- (100)-oriented rutile vanadium(IV) oxide surface (P4₂/mnm), 4.5-Å-thick slab: DFT-PBE vacuum work function 5.3 eV; vs experiment: VO2 (P21/c): work function = 4.81 eV
- (101̄0)-oriented delta′-niobium(III) nitride surface (P6₃/mmc), 5.1-Å-thick slab: DFT-PBEsol vacuum work function 3.6 eV; vs experiment: NbN (phase not stated): work function = 3.92 eV